DFT results

Q: What does MACE-MPA-0 (machine-learned potential) give for BaSrCuO2Se [I4/mmm]?
A: The volume is 19 Å3/atom.

Task: estimate the HSE result for TaGaO₄ [Cmmm].
Answer: unit cell dimension a 6.464 angstrom, b-axis length 6.685 angstrom, lattice constant c 3.023 angstrom, density 8.001 g/cc and average nearest-neighbor distance 1.974 angstrom

Task: estimate the WC result for AuBSe₂ [I4̄2d].
Answer: hole eff. mass (directional harmonic avg.) 0.566 m_e

Task: estimate the AM05+SOC result for WMnB₄ [Immm].
Answer: average DOS within approximately ±0.4 eV of the Fermi level 0.498 states/eV per atom, max. atomic spin moment ms 2.725 μB and magnitude of the largest atomic orbital magnetic moment 0.022 μB

Q: What does PET-OMat-S (machine-learned potential) give for Cs3Ag3P2 [R-3m]?
A: The formation enthalpy is -0.3 eV/atom.

Q: What does MACE-MPA-0 (machine-learned potential) give for HfRh2Co [P4/mmm] (remark: without LO-TO splitting)?
A: The maximum zone-center phonon frequency (no LO-TO splitting) is 185 cm-1.

Q: What does rev-vdW-DF2 give for MnCoS2 [P-4m2]?
A: The calculated energy gap is 0.0 eV.

Q: What does PET-OMAD-S (machine-learned potential) give for SnTiO₄ [I4̄m2] (1 + 1 superlattice)?
A: The mean phonon thermal conductivity κph at a temperature of 300 K is 6.480 W/(m·K), the basal-plane (⊥ c) lattice thermal conductivity at T = 300 K is 8.368 W/(m·K), the κph ∥ c at 300 K is 2.706 W/(m·K) and the average κL at 300 K (isotopically pure) is 6.506 W/(m·K).

Q: What does PET-OMAD-S (machine-learned potential) give for GaZnSc₂ [P4/mmm]?
A: The formation enthalpy is -0.6 eV/atom.

Task: estimate the r²SCAN result for Bi₃SnIn₂Au₄Sb₂ [I4̄2m].
Answer: volume 27 Å3/atom

Task: estimate the GGA-PBEsol result for PbAuPr [P6₃mc].
Answer: net spin moment 0.7 μB per atom

Q: What does HSE give for Cu₄AgNb [F4̄3m]?
A: The volume is 14 Å3/atom.

Q: What does r²SCAN give for Pb₄GeSn₃ [Amm2] (-1.6% biaxial strain in the (010) plane)?
A: The lowest zone-centre optic mode frequency (negative when imaginary) is 10.46 cm-1.

Task: estimate the r²SCAN+rVV10 result for Pb3Sn2S2Se3 [R3m] (-1.5% biaxial strain in the (11-20) plane, other dimensions held).
Answer: strain energy 5.105 meV per atom and mean in-plane stress (negative in compression) -2.112 GPa

Q: What does GGA-PBEsol give for AuSr₂LiO₄ [P4/mmm]?
A: The volume is 14 Å3/atom.

Task: estimate the PET-OMAD-S (machine-learned potential) result for Lu5C [R-3m].
Answer: C44 19.85 GPa, Poisson's ratio (Hill) 0.268, aggregate compressional wave velocity VP 2.977 km s⁻¹, S-wave velocity of the polycrystalline material 1.677 km s⁻¹ and θD^el 193.9 K

Task: estimate the GGA-PBEsol result for chalcopyrite GaCuTe₂.
Answer: B0 56 GPa
In experiments on it, the bulk modulus is 44 GPa (chalcopyrite).

Task: estimate the r²SCAN result for InCdMoF₆ [P312].
Answer: max. atomic spin moment ms 1.992 μB

Q: What does r²SCAN give for HgCu₂SiSeTe₃ [Cm] (-3.6% uniaxial strain along [100], other dimensions held)?
A: The strain energy is 10.23 meV per atom and the axial stress under uniaxial loading (tensile positive) is -3.523 GPa.

Q: What does HSE give for Ag2FeSiS4 [Fmm2]?
A: The volume is 21 Å3/atom.

Q: What does MACE-MPA-0 (machine-learned potential) give for Fe2CoPd2Ni [P4mm]?
A: The lowest zone-centre optic mode frequency (negative when imaginary) is 82.04 cm-1.

Q: What does r²SCAN give for SbTe [I4/mmm]?
A: The formation enthalpy is 0.0 eV/atom.

Task: estimate the r²SCAN+D3(BJ) result for C2F6S [P21/m] (at 4 GPa) (remark: without LO-TO splitting).
Answer: maximum zone-center phonon frequency (no LO-TO splitting) 1864 cm-1

Task: estimate the GGA-PBEsol result for Ga₂Au₂ScLa [C2/m].
Answer: average DOS within approximately ±0.4 eV of the Fermi level 0.588 states/eV per atom and largest normal-mode wavenumber at the simulation cell's Brillouin-zone center 239.7 cm-1